First-principles data

MgO, nitrogen in an interstitial position by HSE06 hybrid DFT -> (+1/0) defect level above the top of the valence band 2.33 eV, (+1/0) defect level below the bottom of the conduction band 4.21 eV, (0/−1) defect level above the top of the valence band 3.86 eV, (0/−1) defect level below the bottom of the conduction band 2.68 eV
VMg₂N₃(1 1 1) [C2/c], N termination above Mg₂VN₂ by r2SCAN meta-GGA -> surface energy γ 1.49 J m-2
SnHgAg₂Se₄ [Pmn2₁], fluorine on the selenium site, 4b site (0.26, 0.16, 0.37) by r²SCAN+rVV10 with HSE06 band edges -> (+1/0) defect level above the top of the valence band 0.43 eV, (+1/0) defect level below the bottom of the conduction band 0.01 eV
Sc4AsSe4 [I4/m], (110) surface, ending in Se over Sc and Se by r2SCAN meta-GGA -> work function φ 3.73 eV
InMn₃C [Pm3̄m] by r2SCAN meta-GGA -> E_f -0.11 eV/atom
V₂Ba₃O₃S₄(101̄1) [P6₃], BaS termination above S and, on the other side, S termination above BaS by r2SCAN meta-GGA -> mean surface energy γ 0.68 J m-2, mean direction-averaged surface stress (tensile positive) 0.0 N/m
PdAuF4 [C2/c], (11-1) surface, ending in F over Au by r2SCAN meta-GGA -> work function φ 7.26 eV
Zr₂I₃Br [Pmn2₁] by r²SCAN+rVV10 -> energy above the hull (EAH) 13 meV per atom, energy of cohesion 4.12 eV/atom, theoretical density 5.78 g/cc, ΔE_f with SOC -1.138 eV/atom